Calculated properties

Crystal & System & Functional & Remark & Electron affinity [eV] \\
\hline
GeSb₂Te₄ & two-dimensional crystal, uniaxially strained in-plane by +1%, normal to a shortest lattice vector & HSE06@PBE & doubtful & 4.11 \\